Calculated properties

compound, case, theory, remark, BDE(0 K) [eV]
splitting of a free SiS2 molecule into neutral SiS and S fragments, -, B2GP-PLYP-D3(BJ)//ωB97X-D3(BJ), not checked against measurements, 3.41
reaction WO2(NH2)2(g) → WO2(NH2)(g) + NH2(g), -, ωB97M-V//ωB97X-D3(BJ), not checked against measurements, 4.30
the gas-phase dissociation SrBr2 → SrBr + Br, -, CCSD(T)//ωB97X-D3(BJ), not checked against measurements, 4.28
splitting of a free CFBrI2 molecule into neutral CFI2 and Br fragments, -, r2SCAN-D4//ωB97X-D3(BJ), not checked against measurements, 2.30
gas-phase dissociation GeCl2(NEt2) → GeCl(NEt2) + Cl, -, PBE0-D3(BJ)//ωB97X-D3(BJ), not checked against measurements, 2.11
splitting of a free ZrF2Cl molecule into neutral ZrF2 and Cl fragments, -, CCSD(T)//ωB97X-D3(BJ), not checked against measurements; a ground state's spin is unsure, 5.39
gas-phase dissociation Cu(OH)(Me-amd) → Cu(Me-amd) + OH, "Me-amd: N,N'-dimethylacetamidinato", ωB97M-V//ωB97X-D3(BJ), not checked against measurements, 3.16
splitting of a free O3 molecule into neutral O2 and O fragments, parent molecule: ozone, PBE0-D3(BJ)//ωB97X-D3(BJ), not checked against measurements, 0.69
reaction TiF4(PH3)(g) → TiF4(g) + PH3(g), -, PBE0-D3(BJ)//ωB97X-D3(BJ), not checked against measurements, 0.22
splitting of a free TiF2Cl molecule into neutral TiF2 and Cl fragments, -, ωB97M-V//ωB97X-D3(BJ), not checked against measurements, 4.75
reaction Ti(OH)4(g) → Ti(OH)3(g) + OH(g), -, PBE0-D3(BJ)//ωB97X-D3(BJ), not checked against measurements, 4.38
the gas-phase dissociation MoO2S → MoO2 + S, -, ωB97M-V//ωB97X-D3(BJ), not checked against measurements, 4.01
gas-phase dissociation ZnCl(StBu) → Zn(StBu) + Cl, -, r2SCAN-D4//ωB97X-D3(BJ), not checked against measurements, 4.48
gas-phase dissociation SnHEt2 → SnHEt + C2H5, -, r2SCAN-D4//ωB97X-D3(BJ), not checked against measurements, 1.48
the gas-phase dissociation GeMe2(NH2) → GeMe(NH2) + CH3, -, r2SCAN-D4//ωB97X-D3(BJ), not checked against measurements, 1.46
gas-phase dissociation PdCpF → PdCp + F, -, r2SCAN-D4//ωB97X-D3(BJ), not checked against measurements; a ground state's spin is unsure; a structure keeps a stray imaginary mode, 4.15
gas-phase dissociation MoMeF4 → MoMeF3 + F, -, ωB97M-V//ωB97X-D3(BJ), not checked against measurements, 4.06
the gas-phase dissociation BH(OH)2 → B(OH)2 + H, -, CCSD(T)//ωB97X-D3(BJ), not checked against measurements, 4.53
dissociation of gaseous Mo(OH) into Mo and OH, -, PBE0-D3(BJ)//ωB97X-D3(BJ), not checked against measurements, 3.47
splitting of a free HfO2 molecule into neutral HfO and O fragments, -, ωB97M-V//ωB97X-D3(BJ), not checked against measurements, 5.28
the gas-phase dissociation SiMe2(OSiMe3) → SiMe2 + OSiMe3, -, CCSD(T)//ωB97X-D3(BJ), not checked against measurements, 4.61
gas-phase dissociation ZnEt(OMe) → Zn(OMe) + C2H5, -, PBE0-D3(BJ)//ωB97X-D3(BJ), not checked against measurements, 2.82
splitting of a free SnFCl molecule into neutral SnF and Cl fragments, -, r2SCAN-D4//ωB97X-D3(BJ), not checked against measurements, 4.09
the gas-phase dissociation SiCl2(NiPr2) → SiCl2 + NiPr2, -, ωB97M-V//ωB97X-D3(BJ), not checked against measurements, 2.04
reaction SnH3(OH)(g) → SnH3(g) + OH(g), -, CCSD(T)//ωB97X-D3(BJ), not checked against measurements, 3.89
splitting of a free CrOF3 molecule into neutral CrF3 and O fragments, -, PBE0-D3(BJ)//ωB97X-D3(BJ), not checked against measurements, 3.48
reaction CoCl2(OH2)(g) → CoCl2(g) + H2O(g), -, CCSD(T)//ωB97X-D3(BJ), not checked against measurements, 0.72
gas-phase dissociation HfCl3(NHtBu) → HfCl2(NHtBu) + Cl, -, PBE0-D3(BJ)//ωB97X-D3(BJ), not checked against measurements, 5.27
the gas-phase dissociation Ru(EtCp)2 → Ru(EtCp) + EtCp, -, B2GP-PLYP-D3(BJ)//ωB97X-D3(BJ), not checked against measurements, 6.32
homolytic cleavage of the Ge–Br bond in gaseous GeBr, -, B2GP-PLYP-D3(BJ)//ωB97X-D3(BJ), not checked against measurements; an atom's spin-orbit lowering may be too small, 3.51
gas-phase dissociation ZnEt(OMe) → ZnEt + OCH3, -, B2GP-PLYP-D3(BJ)//ωB97X-D3(BJ), not checked against measurements, 3.66
splitting of a free WF2Cl3 molecule into neutral WFCl3 and F fragments, -, CCSD(T)//ωB97X-D3(BJ), not checked against measurements, 4.57